DFT results

Q: What does HSE06 give for Al1 Sc1 Si1 in I4/mmm?
A: The average DOS within approximately ±0.2 eV of the Fermi level is 0.333 states/eV per atom.